Computed values

At the rev-vdW-DF2 level, RuH/RuAl(110) with mixed Al/Ru termination shows a shortest bond from adsorbate Ru to surface Ru of 2.34 Å, a shortest bond from adsorbate Ru to surface Al of 2.50 Å and a Ru-H bond length within the adsorbate of 1.64 Å.